DFT results

reaction Ru(C6H6)(chd)* → Ru(cyclo[CH2CHCHCHCHCH])(C6H6)* + H* on Ru(0001) precovered with 7.5 H per nm², 1.59 nm² cell, chd: 1,3-cyclohexadiene
functional: rev-vdW-DF2
C-H distance in the transition state (breaking bond): 1.60 Å
magnitude of the transition state's imaginary frequency (rigid slab): 826 cm-1
net Bader charge on the adsorbate in the transition state: -0.01 e
zero-point correction to the forward barrier: -0.15 eV